PBEsol run on Ti2MoSb [P4/mmm, no. 123], (110) facet, 7.2 Å film finished: mean density of states in a window of roughly ±0.2 eV centred on EF = 0.964 states/eV per atom
r2SCAN run on Zr2ZnIn [Pmmm, no. 47] finished: mean density of states in a window of roughly ±0.2 eV centred on EF = 0.686 states/eV per atom, avg. Fermi velocity vF = 3.609 10⁵ m/s
r2SCAN run on CuAl8 [I4/mmm, no. 139] finished: mean density of states in a window of roughly ±0.2 eV centred on EF = 0.299 states/eV per atom
r2SCAN run on Co3Pt4Cu [P4/mmm, no. 123] finished: mean density of states in a window of roughly ±0.2 eV centred on EF = 0.691 states/eV per atom, electron spin polarization in an energy window around EF = -54.70 %, maximum spin magnetic moment on a single atom = 2.200 μB
HSE06 run on NiAg2Al4 [I4mm], (100) surface, 7.1 Å film (remark: doubtful: the cells may differ in a second way, such as a distortion that only some of them made, so their differences needn't come from the stated change) finished: mean density of states in a window of roughly ±0.2 eV centred on EF = 0.329 states/eV per atom
r2SCAN+SOC run on LaYGa2Al2 [P-3m1, no. 164], (11-20) facet, 8.6 Å film finished: mean density of states in a window of roughly ±0.2 eV centred on EF = 0.520 states/eV per atom
r2SCAN+rVV10 run on MnCr2TeO8 [Cmmm], (010) surface, 9.6 Å film (remark: not the ground state) finished: mean density of states in a window of roughly ±0.2 eV centred on EF = 0.170 states/eV per atom, electron spin polarization in an energy window around EF = 100 %, maximum spin magnetic moment on a single atom = 3.125 μB
MS0 run on Ca5Mg4Al [P4/mmm, no. 123], (110) facet, 8.2 Å film finished: mean density of states in a window of roughly ±0.2 eV centred on EF = 0.760 states/eV per atom
PBEsol run on Ti2NbSn [Ama2, no. 40], (110) facet, 4.3 Å film finished: mean density of states in a window of roughly ±0.2 eV centred on EF = 1.343 states/eV per atom
v2-sregTM run on Cd4FeOSe4 [I-4, no. 82], (100) facet, 18.1 Å film finished: mean density of states in a window of roughly ±0.2 eV centred on EF = 0.152 states/eV per atom, electron spin polarization in an energy window around EF = -95.95 %, maximum spin magnetic moment on a single atom = 3.330 μB
vdW-DF-cx run on CoPt2 [I4/mmm], (100) surface, 5.4 Å film finished: mean density of states in a window of roughly ±0.2 eV centred on EF = 1.168 states/eV per atom, electron spin polarization in an energy window around EF = -40.76 %, maximum spin magnetic moment on a single atom = 2.095 μB
HSE06 run on Ti5Zn4Al [P4/mmm, no. 123] finished: mean density of states in a window of roughly ±0.2 eV centred on EF = 0.366 states/eV per atom, electron spin polarization in an energy window around EF = 21.63 %
HSE12 run on Sc6Sn2N [Fm-3m, no. 225], (111) facet, 20.5 Å film finished: mean density of states in a window of roughly ±0.2 eV centred on EF = 0.747 states/eV per atom
PBEsol run on Ni4Si [I4/m, no. 87], (110) facet, 15.3 Å film finished: mean density of states in a window of roughly ±0.2 eV centred on EF = 1.218 states/eV per atom
WC run on CrRh2, (010) film, about 14 Å thick ({10-10} on the underlying hexagonal axes), with Ir for the outermost Rh finished: mean density of states in a window of roughly ±0.2 eV centred on EF = 1.267 states/eV per atom
HSE06 run on PtNi5 [P-3m1, no. 164], (10-10) facet, 6.6 Å film finished: mean density of states in a window of roughly ±0.2 eV centred on EF = 0.338 states/eV per atom, electron spin polarization in an energy window around EF = -24.66 %, maximum spin magnetic moment on a single atom = 1.243 μB
HSE06 run on MgScNiCu [F-43m], (110) surface, 4.4 Å film finished: mean density of states in a window of roughly ±0.2 eV centred on EF = 0.635 states/eV per atom
HSE06 run on MgYAu2 [P4/mmm, no. 123], (110) facet, 4.8 Å film (remark: doubtful) finished: mean density of states in a window of roughly ±0.2 eV centred on EF = 0.625 states/eV per atom
r2SCAN run on Pd6Zn2B [Fm-3m, no. 225], (111) facet, 9.1 Å film (remark: doubtful) finished: mean density of states in a window of roughly ±0.2 eV centred on EF = 0.233 states/eV per atom
HSE06 run on Co4Pd [R-3m, no. 166], (10-11) facet, 6.6 Å film (remark: doubtful: the cells may be in different spin or electronic states, so their differences needn't come from the stated change) finished: mean density of states in a window of roughly ±0.2 eV centred on EF = 0.289 states/eV per atom, electron spin polarization in an energy window around EF = -25.72 %, maximum spin magnetic moment on a single atom = 2.215 μB
r2SCAN run on WPd12 [Im-3, no. 204], (001) facet, 11.0 Å film finished: mean density of states in a window of roughly ±0.2 eV centred on EF = 0.949 states/eV per atom
r2SCAN+SOC run on CaScSe2 [R-3m, no. 166] finished: mean density of states in a window of roughly ±0.2 eV centred on EF = 0.487 states/eV per atom, avg. Fermi velocity vF = 4.632 10⁵ m/s
r2SCAN+rVV10 run on MoPtPdNi [P4mm], (110) surface, 3.8 Å film finished: mean density of states in a window of roughly ±0.2 eV centred on EF = 1.236 states/eV per atom
r2SCAN run on Cu3In2 [P-3m1, no. 164] finished: mean density of states in a window of roughly ±0.2 eV centred on EF = 0.233 states/eV per atom
r2SCAN run on MgPtIn4 [I4/mcm, no. 140], (100) facet, 3.4 Å film (remark: doubtful) finished: mean density of states in a window of roughly ±0.2 eV centred on EF = 0.383 states/eV per atom
vdW-DF2 run on Mg4Sn3 [Immm, no. 71], (110) facet, 7.9 Å film (remark: doubtful) finished: mean density of states in a window of roughly ±0.2 eV centred on EF = 0.540 states/eV per atom
r2SCAN run on Ti2InN [P6_3/mmc, no. 194] finished: mean density of states in a window of roughly ±0.2 eV centred on EF = 0.535 states/eV per atom
HSEsol+SOC run on CoPt2Al4 [R-3m], (0001) surface, 13.5 Å film (remark: doubtful: the average over energy may be far from the value at the Fermi level itself, and can even change the other way) finished: mean density of states in a window of roughly ±0.2 eV centred on EF = 0.129 states/eV per atom
vdW-DF3-opt1 run on IrCo4Al5 [P4/mmm, no. 123] finished: mean density of states in a window of roughly ±0.2 eV centred on EF = 0.445 states/eV per atom
HSE06 run on Ta3In, (110) film, about 7 Å thick, with Mg for the outermost In finished: mean density of states in a window of roughly ±0.2 eV centred on EF = 0.738 states/eV per atom
BLYP+SOC run on MnSi2 [I4/mmm], (001) surface, 14.6 Å film finished: mean density of states in a window of roughly ±0.2 eV centred on EF = 0.517 states/eV per atom, maximum spin magnetic moment on a single atom = 0.921 μB, highest atom-resolved orbital moment mL in absolute value = 0.001 μB
vdW-DF-cx run on LaPtAuAl5 [Imm2], (010) surface, 10.9 Å film (remark: doubtful) finished: mean density of states in a window of roughly ±0.2 eV centred on EF = 0.450 states/eV per atom